First-principles data

| compound | symmetry | system | theory | remark | result |
|---|---|---|---|---|---|
| wurtzite ZnO with Be on 8.33% of the cation sites | - | (0001) film at -1% biaxial strain, one quasi-random Zn44Be4O48 cell | r2SCAN+rVV10 | - | density 5.741 g/cm^3; effective frequency of polar phonons polarized perpendicular to c 429 cm^-1; effective polar phonon frequency along c 414 cm^-1 |
| gaseous HfBr(NMe2)3 | - | name: bromotris(dimethylamido)hafnium | r2SCAN-D4//ωB97X-D3(BJ) | not checked against measurements; the ion is at best metastable; a dipole-bound anion wouldn't show in this basis | adiabatic electron affinity -0.27 eV |
| Au | Fm-3m | Os on Au's site at the coherent twin boundary on (111) | DFT (r2SCAN) | this method missed its lab check | change in fault energy per 1% of sites, estimated for a dilute random solid solution 3.3 mJ/m² |
| a-Al2O3 (7.2 OH/nm²) | - | MoOCl4 adsorbed on a full inhibitor layer of aniline (bound by aniline + OH* → C6H6N* + H2O; 4.5 per nm²), surface cell area 1.11 nm² | transition-state theory on rev-vdW-DF2//r2SCAN+rVV10 | not checked against measurements; one patch of a glass that a learned potential made; the adsorbed precursor is ionized, so this holds only at about one per cell; the slab has a lower form; with estimated vibrations | Arrhenius activation energy of molecular desorption at 400 °C 0.52 eV; common logarithm of k_des in s⁻¹ for the molecularly adsorbed species leaving intact at 250 °C 11.2; common logarithm of k_des in s⁻¹ for the molecularly adsorbed species leaving intact at 400 °C 12.4; common logarithm of k_des in s⁻¹ for the molecularly adsorbed species leaving intact at 550 °C 13.1 |
| diamond cubic silicon | Fd-3m | substitutional chlorine (Cl_Si), charge +2, spin 1/2, about C2v symmetry, nucleus: Si with 4 Si at 2.35 to 2.36 Å, 5.68 Å from the atom with the most spin, mean of 4 alike | PBEsol on HSE06 geometries | another electronic state than HSE06's | net unpaired spin inside the atomic Voronoi polyhedron 0.006 electrons |
| bare Ir(111) facet | - | reaction AlMe2(OiPr) → AlMe(OiPr)* + Me* (dissociative adsorption), 1.02 nm² supercell | RPBE//r2SCAN+rVV10 | r2SCAN+rVV10 missed its lab check on barriers | Ea (relative to the adsorbed state) 0.08 eV; relative energy of the transition state (zero = separated reactants) -0.55 eV; ΔE‡_rev -0.02 eV |
| oxygen vacancy (V_O) close to the interface between amorphous HfO2 and amorphous InGaZn4O7 | - | 6.7 Å into the amorphous InGaZn4O7 from interface 1, total charge 0, reaction: the O vacancy + H2 → 2 H on its cations | r2SCAN+rVV10 | one path at one site in one model; not checked against measurements | Ea (forward) 1.48 eV; energy of the transition state relative to the final state 0.70 eV; EFS − EIS 0.79 eV |
| hexagonal gallium(III) nitride | - | substitutional gold on the gallium site (Au_Ga), M_tot = 3 μ_B at q = +1, M_tot = 2 μ_B at q = 0 | HSE06 + one-dimensional multiphonon theory | such values missed their lab check badly, and real capture can be far faster | direct nonradiative multiphonon hole capture cross section at T = 300 K, initial charge state 0 1.9e-15 cm²; direct nonradiative multiphonon hole capture cross section at T = 150 K, initial charge state 0 1.5e-15 cm²; direct nonradiative multiphonon hole capture cross section at T = 450 K, initial charge state 0 2.4e-15 cm²; Cp (300 K, direct multiphonon capture, defect charge q = 0 before capture) 1.9e-08 cm³/s; Ea(σp) near 300 K, q = 0 before capture 0.01 eV |
| the gas-phase dissociative ionization e⁻ + MoCpCl(CO)3 → MoCpCl(CO)2 + CO⁺ + 2 e⁻ | - | - | r2SCAN-D4//ωB97X-D3(BJ) | not checked against measurements; a ground state's spin is unsure | thermochemical threshold at 0 K 15.22 eV |
| W (110), bare | - | inhibitor layer of pentanenitrile (bound by BuCN → C5H8N* + ½ H2), 1.48 nm² periodic slab, molecular surface concentration 0.7 nm⁻² | r2SCAN+rVV10 | - | vdW surface coverage fraction 0.23; maximum pinhole diameter 8.4 Å; mean z_top of the molecules above the surface 4.1 Å |
| rutile-type TiO2 with 1 Zr substituted for Ti per 8 formula units | - | fully strained epitaxial (101) film on MoO2, P1 phase, ideal rutile axes | r2SCAN+rVV10 | not checked against measurements; for one orientation of the dopants; undoped rutile TiO2 comes out much too soft; includes local shifts around the defects | avg. Ti polar shift ∥ a 0.016 Å; average polar displacement of Ti along b 0.053 Å; average Ti polar off-centering along c 0.002 Å |
| bond cleavage in MoO(NH2)Cl3* yielding MoO(NH)Cl3* and H* on the Mo/N-terminated (001) facet of β-phase Mo2N | - | - | rev-vdW-DF2 | - | length of the breaking N-H bond in the transition state 1.39 Å; modulus of the imaginary harmonic frequency of the transition structure on a rigid slab 1306 cm^-1; net Bader charge of the adsorbate at the transition state -1.61 e; ΔZPE‡ (forward) -0.21 eV |
| gaseous YCl | - | name: yttrium monochloride | ωB97M-V//ωB97X-D3(BJ) | - | Y(5s) character of the hole left by vertical ionisation 84 %; Y(4d) character of the hole left by vertical ionisation 9 %; weight of the vertical-ionisation hole orbital outside the span of the occupied free-atom shells 7 %; root-mean-square (RMS) radius of the orbital from which the electron is removed in vertical ionization 2.1 Å |
| amorphous In-Zn oxide (In:Zn = 1:2) | - | O vacancy holding two H (charge +1; as two H on metals; the missing O was bonded to 2 In and 2 Zn; nearest metals Zn at 1.9 Å, In at 2.1 Å, In at 2.3 Å, Zn at 3.0 Å and Zn at 3.4 Å) | hybrid DFT (HSE06) | not checked against measurements; a learned potential made the glass | Eq − ½(E_(q−1) + E_(q+1)) (> 0: charge state q never stable) 1.90 eV |
| the gas-phase dissociation W(CO)5 → W(CO)4 + CO | - | - | r2SCAN-D4//ωB97X-D3(BJ) | not checked against measurements | BDE at 0 K 2.07 eV |
| a-HfO2 (6.7 OH/nm²) | - | reaction OH* + BuSH → SBu* + H2O (BuSH = butanethiol), surface cell area 1.19 nm² | rev-vdW-DF2//r2SCAN+rVV10 | r2SCAN+rVV10 missed its lab check on barriers; a lower path may exist; one patch of a glass that a learned potential made | activation energy Ea referenced to the adsorbed state 0.47 eV; ΔETS (vs. separated reactants) -0.48 eV |
| gas-phase formation of Rh(NH2NH)(PF3)2 and HCl from RhCl(PF3)2 and N2H4 by protonolysis | - | - | ωB97M-V//ωB97X-D3(BJ) | this method missed its lab check on activation energies | enthalpy of the singlet transition state for step 1 of 2 relative to the separated reactants at 298 K -51.6 kJ mol⁻¹ |
| atomic H adsorbed on bare θ-TaN(0001), ending in Ta | - | coverage 1.12 per nm² | vdW-DF2 | the same calculation in r2SCAN+rVV10 missed its lab check; the surface is metastable, as it has a lower form | binding energy to the surface (negative if bound) -3.54 eV; adsorption energy using one-half the total energy of free H2 as the zero -1.09 eV |
| polar orthorhombic (Pca21) HfO2 with Ce on 12.5% of the cation sites, with the dopants filling adjacent cation planes in turn, normal to the polar phase's a axis | - | stress-free, Hf28Ce4O64 cell | DFT (PBEsol) | not checked against measurements | isotropic aggregate bulk modulus, (KV + KR)/2 208 GPa; GH 103 GPa |
| *CCN → *C2 + *N on the Co/Si-terminated CoSi(100) facet | - | - | optB88-vdW//rev-vdW-DF2 | not checked against measurements | ΔrE for separately adsorbed species 0.54 eV |
| near-surface diffusion of atomic N into the Mo(110) slab | - | most weakly bound atom of a 5.3 atoms/nm² N adlayer (3 per cell), the rest remaining adsorbed, from its most stable subsurface site within 2.15 Å of the surface to its most stable site at a depth of 2.15–4.3 Å | BEEF-vdW + harmonic transition-state theory on rescaled rev-vdW-DF2 geometries and vibrations | not checked against measurements | decadic logarithm of the 200 °C rate coefficient in s⁻¹ -2.6; decadic logarithm of the 300 °C rate coefficient in s⁻¹ 0.1; decadic logarithm of the 400 °C rate coefficient in s⁻¹ 2.0 |
| rearranged form of bare β-Si3N4(0001), after replacing 2 N by 3 O at 1.3 places per nm² | - | 1.50 nm² supercell | r2SCAN+rVV10 | a rebuilt layer, which a real surface needn't reach; from a provisional projection | mean O-Si ICOHP for added O bonded to 2 Si -8.70 eV; ICOBI bond index of the O–Si bonds, averaged over added O with Si coordination number 2 0.75 |
| gas-phase dissociation nPrSH → C2H5 + CH2SH | - | parent molecule: 1-propanethiol | PBE0-D3(BJ)//ωB97X-D3(BJ) | not checked against measurements | BDE at 0 K 3.36 eV |
| the gas-phase dissociative electron attachment e⁻ + C2F5CN → C2F5⁻ + CN | - | parent molecule: pentafluoropropionitrile | CCSD(T)//ωB97X-D3(BJ) | not checked against measurements | thermochemical threshold at 0 K 2.82 eV |
| gaseous MoO2(NEt2)⁻ | - | singlet, anion of: (diethylamido)dioxomolybdenum | ωB97M-V//ωB97X-D3(BJ) | - | singlet–triplet electronic energy gap (ET − ES) 0.33 eV |
| zinc-blende SiGe | F-43m | substitutional cobalt on the silicon site (Co_Si), atomically ordered alloy, net magnetization 1 μB/cell (q = 0), 2 μB/cell (q = -1) | HISS | may be a broken-symmetry spin state | generalised configuration coordinate offset ΔQ between the 0 and -1 charge states 1.64 amu^½ Å; max. atomic displacement, 0/-1 0.08 Å |
| amorphous InGaZnO4 of low density (5.24 g/cm³) | - | O atom (bonded to 2 In and 1 Ga; to 1 In, 1 Ga and 1 Zn without the defect; 3.23 Å from the defect) at an O vacancy holding one H (charge +1; as H on metal; the missing O was bonded to 2 In and 2 Zn; nearest metals In at 2.2 Å, Zn at 2.3 Å, Zn at 3.2 Å, In at 3.3 Å and Ga at 3.5 Å) | DFT (r2SCAN) | such values missed their lab check; a learned potential made the glass; includes a lasting rearrangement of the glass | oxygen-17 quadrupolar coupling C_Q 4.43 MHz; EFG tensor asymmetry 0.61 |
| gaseous AuMe(C2H4) | - | name: (ethylene)(methyl)gold | ωB97M-V without VV10//ωB97X-D3(BJ) | - | dipole moment 3.47 D |
| amorphous In-Ga-Zn oxide (In:Ga:Zn = 1:4:1) | - | Ga atom (neighbours O at 1.84, 1.93, 1.96 and 2.08 Å; H at 1.60 Å; nearest metal Ga at 2.86 Å; 1.6 Å from the defect) at interstitial H (charge -1; as H on metal; nearest metals Ga at 1.6 Å, Ga at 1.7 Å, Ga at 2.9 Å, Ga at 3.1 Å and Ga at 3.2 Å) | r2SCAN ΔSCF | not checked against measurements; a learned potential made the glass; usually not the lowest form at this charge; without the cell's charged background, about 0.2 eV higher per unit of positive charge | Ga 2p core-level binding energy shift relative to the Ga average in the defect-free film -0.19 eV |
| gas-phase dissociative electron attachment e⁻ + SnCl3(acac) → SnCl2(acac) + Cl⁻ | - | acac: acetylacetonato | r2SCAN-D4//ωB97X-D3(BJ) | not checked against measurements | thermochemical threshold at 0 K -0.14 eV |
| unpassivated clean GaAs(110) surface | - | reaction PH3(g) → PH2* + H* (dissociative adsorption; PH2 goes to the Ga atom and H to the As atom) at two bonded surface atoms (bare Ga and bare As), 1.35 nm² supercell | r2SCAN+rVV10 | - | interatomic distance of the newly created P-Ga bond in the reaction product 2.33 Å; interatomic distance of the newly created H-As bond in the reaction product 1.51 Å |
| a-SiO2 with 4.1 OH/nm² | - | etch step (*O)3SiF + HCl(g) → (*O)2SiClF + *OH (HCl breaking the Si-O back bond), 1.45 nm² cell, Si site starting with one 1.58 Å bond to F and 1.60, 1.61 and 1.63 Å bonds to O | r2SCAN+rVV10 | one patch of a glass that a learned potential made; one site of one small amorphous model; the reference surface relaxed to a lower form; the surface is metastable, as it has a lower form | zero-point energy correction to the activation barrier, relative to the adsorbed state 0.01 eV; ZPE correction to ETS (referenced to separated reactants) 0.07 eV; change in zero-point energy on adsorption, before reaction 0.06 eV; zero-point correction to ΔEr, infinitely separated reactants to product 0.12 eV |